{"formula": "V3W", "sg": "Fm-3m", "xc": "PET-OMat-S (machine-learned potential)", "atomic volume [Å3/atom]": 14.1}
{"formula": "Zn3SeTe2(010)", "sg": "Cc, monoclinic", "case": "6.3 Å film", "xc": "HISS+SOC", "CBM depth below vacuum [eV]": 3.32}
{"formula": "Pd2SeS3", "sg": "Pc, monoclinic", "case": "isolated sheet, 1 layer", "xc": "r2SCAN+rVV10", "CBM depth below vacuum [eV]": 4.57}
{"formula": "IrCoNi2Al4", "sg": "R-3m, rhombohedral", "xc": "PBEsol+DMFT", "largest paramagnetic-state d-shell local moment at long times [μ_B]": 0.385, "largest instantaneous d-shell moment m_inst [μ_B]": 1.345}
{"formula": "AlB2", "sg": "P6/mmm, hexagonal", "case": "point defect O_B, 6.25% O", "xc": "DFT-PBEsol", "DOS near EF (about ±0.4 eV) [states/eV per atom]": 0.138}
{"formula": "MoReS3Te", "sg": "Pmn21, orthorhombic", "case": "isolated sheet, 2 layers", "xc": "rVV10", "remark": "doubtful", "workfunction [eV]": 4.57}
{"formula": "Co8Ge", "sg": "I4/mmm", "xc": "DFT-PBEsol", "DOS near EF (about ±0.4 eV) [states/eV per atom]": 1.085, "spin polarization around the Fermi energy [%]": -48.08, "highest spin moment of any atom [μ_B]": 1.484}
{"formula": "Pt2S3Se", "sg": "Pm, monoclinic", "case": "point defect V_Pt^0 (next to 5 S and 1 Se), 24-atom cell", "xc": "r2SCAN+D3(BJ)", "remark": "doubtful: the cell, or its vacuum, may be too small for this result", "average outward movement of the atoms coordinating the defect site [Å]": 0.038, "largest atomic shift in the host crystal [Å]": 0.541}